When a (001)-oriented SnCuPd surface (No. 139) (13.5 Å thick film) is calculated with HSE06 (remark: doubtful: it includes the strain energy of another functional's geometry), the surface energy σ is 0.82 J m⁻².
We ran r²SCAN on Ir2AuZn3 (P2/m) and found that its unit-cell edge length a is 4.215 Å, its b-axis lattice constant is 3.156 Å, its c is 6.689 Å, its D_calc is 15.29 g cm⁻³, its avg. NN distance rNN is 2.601 Å and its average distance d_avg from Au to the 14 nearest atoms is 2.823 Å.
We ran HSEsol on a neutral Nb vacancy (next to 12 Nb and 2 V) in Nb7V (I4/mmm) (32-atom cell) and found that its N(E) within ~0.4 eV of EF is 1.147 states/eV per atom.
We ran r²SCAN+SOC on WTaS3Se (No. 8) and found that its theoretical VBM–CBM gap is 0.00 eV.